HSE12s+SOC run on HfCoZn [Cmcm], +1.5% uniaxial strain along [100] finished: cell volume per atom = 15.7 Å³ per atom
SevenNet-0 (machine-learned potential) run on CdIn2SnO6 [R3], +3% uniaxial strain along [1-100] finished: cell volume per atom = 13.5 Å³ per atom
SCAN run on A15 Mo3Ge [Pm-3n] finished: cell volume per atom = 14.9 Å³ per atom
optPBE-vdW run on MoAl2 [Pmmn] finished: cell volume per atom = 15.7 Å³ per atom
HISS run on D022 titanium trialuminide [I4/mmm] finished: cell volume per atom = 15.5 Å³ per atom
AM05 run on TiRuAuPt [Pmmm] finished: cell volume per atom = 14.7 Å³ per atom
HSE run on Ba2Sr2Ag4SbAs3 [Cm] finished: cell volume per atom = 27.4 Å³ per atom
MACE-MPA-0 (machine-learned potential) run on W5Mo4 [C2/m] finished: cell volume per atom = 15.9 Å³ per atom